Calculated properties

- cubic O₄SiV₂ [No. 227], double counting: following, bands: pbesol, kelvin: 600: PBEsol+DMFT at 600 K proportion of the DMFT states at the poorer bandgap edge belonging to one kind of magnetic ion 93 %